Computed values

vdW-DF-cx gives Mo2Ru2CN (Pm) a calculated band gap of 0.00 eV.

HSE06+D3 gives H4GeNCl3 (R3) (at 0.5 GPa) an atomic volume of 17.5 A^3/atom.

PET-OMat-S (machine-learned potential) predicts that HfTaN (P3m1) has a lowest zone-centre optic mode frequency (negative when imaginary) of 95.05 cm^-1.

GAM gives NaMgAt3 (P63/mmc) (at 3 GPa) a lowest zone-centre optic mode frequency (negative when imaginary) of -78.06 cm^-1.

r2SCAN gives SnSiC (P-3m1) (+3% [1-100] uniaxial strain) a lowest zone-centre optic mode frequency (negative when imaginary) of 77.08 cm^-1.

PBEsol gives FeAuBi3 (P21/m) a calculated band gap of 0.00 eV.

PET-OMat-S (machine-learned potential) gives MgIr2Sn2 (P-3m1) (-0.75% isotropic strain within the (11-20) plane) (remark: without LO-TO splitting) a highest phonon wavenumber at q = 0 (without LO–TO splitting) of 293 cm^-1.

r2SCAN+D3(BJ) predicts that C2INO (P-1) (2 GPa) has an atomic volume of 17.9 A^3/atom.

PBEsol predicts that WMoIrCu (Pmmm) has an atomic volume of 14.1 A^3/atom.

LDA predicts that Cs2TiTeO6 (Fm-3m) (remark: doubtful: it includes the strain energy of another functional's geometry) has an E_form of -1.93 eV atom⁻¹.

r2SCAN predicts that LaAl2Si2 (P-3m1) has an E_form of -0.47 eV atom⁻¹.

GFN1-xTB (tight binding) gives ordered Sn0.1Si0.9 (I-4) a lowest zone-centre optic mode frequency (negative when imaginary) of 98.96 cm^-1.

HSE12s predicts that TiSnS2Te2 (P3m1) has a calculated band gap of 0.00 eV.

HSE06 predicts that NbV2Mn3Al6 (Imm2) has an average distance d_avg from Nb to the 8 nearest atoms of 2.627 Å.

PBEsol+DMFT gives Nb2Si (I4/mcm) (using the Zr2Si cell parameters) a calculated band gap of 0.00 eV.

r2SCAN gives V4ZrS5Se5 (P3m1) a magnetization M of 0.28 Bohr magnetons per atom.

HLE16 gives HgTeSeS (C2/m) a direction-averaged hole mass mh (harmonic mean) of 0.682 m_e.

Experiment gives MnPt (P4/mmm) an ordered moment of 4.3 μB (for Mn, neutron diffraction). PBEsol predicts that MnPt (Pmma) (remark: not the ground state) has a mean density of states in a window of roughly ±0.2 eV centred on EF of 0.544 states/eV per atom, a spin polarisation near the Fermi level of -12.12 % and a maximum spin magnetic moment on a single atom of 3.849 μ_B.

HSE06 gives Ag3Pt5 (Amm2) an atomic volume of 15.9 A^3/atom.

r2SCAN gives ordered Hg0.6Zn0.4Te (I-4m2) a lowest zone-centre optic mode frequency (negative when imaginary) of 16.55 cm^-1.

HSE06 predicts that TiPtPd2 (Cmcm) has a calculated band gap of 0.00 eV.

HSE06 gives Mg6SeS5 (P-62m) (remark: doubtful: it includes the strain energy of another functional's geometry) an E_mix (ref. MgSe and MgS, both P63/mmc) of 6.997 meV/atom.

HSE06 predicts that zircon-type BiVO4 (remark: doubtful: it includes the strain energy of another functional's geometry) has an E_form of -2.02 eV atom⁻¹.

HSE06 predicts that MgYZn4 (P6/mmm) (remark: without LO-TO splitting) has a highest phonon wavenumber at q = 0 (without LO–TO splitting) of 236 cm^-1.